Crystal, Space group, System, Method, Remark, Result
α-Al2O3, R-3c, "Fe on Al's site, charge +2, spin 3/2, about C3 symmetry, nucleus: O with 4 Al at 1.84 to 2.00 Å, 3.51 Å from the atom with the most spin, mean of 3 alike", PBEsol on HSE06 geometries, -, ¹⁷O A_iso -0.80 MHz; b(¹⁷O) in A∥ = a + 2b -0.95 MHz; CQ(¹⁷O) 2.24 MHz; N↑ − N↓ in the atom's Voronoi cell 0.015 electrons
[Ga(C4H4O5)(H2O)3]⁺(aq), -, "octahedral, singlet, ligand bound by 1 alcohol OH and 2 carboxyl O, protonated at coordinated alcohol O; ligand, in any protonation state: L-malate", ωB97M-V/SMD//B3LYP-D4 with no outer waters, -, HOMO energy level (E_HOMO) -10.439 eV; LUMO level (possibly a diffuse orbital) 0.367 eV; implicit-solvent free energy of solvation -504.3 kJ mol⁻¹; electric dipole moment μ (centre-of-mass origin) 22.89 D
free pair of neutral phosphorus and bismuth atoms, -, "lowest-energy state found, with respect to the isolated atoms", scalar-relativistic LDA, not checked against measurements, interaction energy at a separation of 0.7 Å 622.0 eV; interaction energy at a separation of 0.8 Å 379.2 eV; interaction energy at a separation of 0.9 Å 236.0 eV
bare Ge(100) in the p(2×2) buckled-dimer reconstruction, -, surface Ge atom (bonded to 4 Ge; 1.6 Å below the surface's top heavy atom; one of 8 alike), PBEsol ΔSCF on r2SCAN+rVV10 geometries, a 3p hole stands in for the 3d one, germanium 3d5/2 ionisation energy referred to the vacuum level and calibrated against one measured line 33.69 eV; Ge 3d5/2 CLS relative to the substrate component -0.13 eV
free pair of neutral fluorine and iridium atoms, -, "lowest-energy state found, separate α and β spatial orbitals", scalar-relativistic r2SCAN, -, number of excess majority-spin electrons at a distance of 1.1 Å 2; number of excess majority-spin electrons at a distance of 1.2 Å 2; number of excess majority-spin electrons at a distance of 1.3 Å 2; number of excess majority-spin electrons at a distance of 1.4 Å 2; number of excess majority-spin electrons at a distance of 1.5 Å 2; number of excess majority-spin electrons at a distance of 1.6 Å 2
the reaction C2H5* → CH3* + CH2* on Pt(111), -, -, rev-vdW-DF2, -, "d(C–C) at the saddle point for the bond being cleaved 1.91 angstrom; ν_imag of the transition state (magnitude, slab frozen) 539 1/cm; net adsorbate charge at the transition state from Bader analysis 0.05 e; zero-point vibrational energy correction to the forward reaction barrier -0.08 eV"
amorphous Ga-Zn-O with Ga:Zn = 1:1, -, "Ga atom (neighbours O at 1.80, 1.83, 1.91 and 1.96 Å; nearest metal Zn at 2.83 Å; 3.11 Å from the defect) at an O vacancy (charge +1; the missing O was bonded to 1 Ga and 3 Zn; nearest metals Zn at 1.6 Å, Zn at 1.7 Å, Zn at 2.4 Å, Ga at 3.1 Å and Ga at 3.3 Å)", HSE06 on r2SCAN geometries, a learned potential made the glass; this form is never the stable one in HSE06, s-channel spin population in the atom's projector augmented-wave sphere 0.002 electrons; p-orbital spin population in the atom's PAW sphere 0.000 electrons; d-orbital spin population in the atom's PAW sphere 0.000 electrons
the aqueous cleavage of the Si-N bond of Si(NH2)2(OH)-NHSiH3 (a cluster model of silicon nitride) by water (helped by H2SO4), -, "3 further explicit waters, etchant at 1 mol/L, its parts already together, associative path", ωB97M-V/SMD//B3LYP-D4, "this method missed its lab check; probably overstates the barrier, as another protonated group would leave first; ωB97M-V's Si-N barriers are far below those from measured etch rates", "in vacuo electronic energy contribution to the free energy of activation at 25 °C 8.7 kJ mol⁻¹; solvation contribution to the Gibbs free energy of activation (implicit solvent, 25 °C) 45.7 kJ mol⁻¹; ΔZPE‡ at 25 °C -11.3 kJ mol⁻¹; ΔH‡_thermal (25 °C, excl. ZPE) 0.3 kJ mol⁻¹; -TΔS term in the Gibbs free energy barrier at 25 °C -1.3 kJ mol⁻¹"
gas-phase electron-impact dissociative ionization Mo(C6H6)(CO) + e⁻ → C6H6⁺ + Mo(CO) + 2e⁻, -, -, PBE0-D3(BJ)//ωB97X-D3(BJ), not checked against measurements; the double hybrid and the other functionals disagree, thermodynamic threshold energy at 0 K 11.61 eV
interstitial Zn in Si-rich a-SiN:H (13 at.% H), -, "q = 0, average of the lowest-energy sites of the cells", r2SCAN+rVV10 on r2SCAN geometries, not checked against measurements; the glass is a bond-switching model, E_sol (ref. bulk Zn) 0.81 eV; incorporation energy relative to an isolated Zn atom -0.88 eV
α-cristobalite SiO2(101) with 4.9 F per nm², -, "reaction Si* + F* + Ga(NMe2)3(g) → Si(NMe2)* + GaF(NMe2)2(g) at a top Si atom (originally bonded to 3 O and 1 F), 1.63 nm² cell", HSE06-D3(BJ)//r2SCAN+rVV10, not checked against measurements, reaction energy for uptake of the ligand -0.12 eV
interstitial N at the coincidence interface of tetragonal MoSi2(110) with N-terminated TiN(111), -, "one solute per 0.71 nm² of interface, lattice-matched at 4:9 surface cells with a 0.1° twist, mismatch strain of 0.9% and 0.6% taken up by TiN", RPBE, "not checked against measurements; an idealized interface, with no sites tried inside the TiN", interstitial segregation energy from bulk MoSi2 at the lowest-energy segregation site (negative if exothermic) -2.94 eV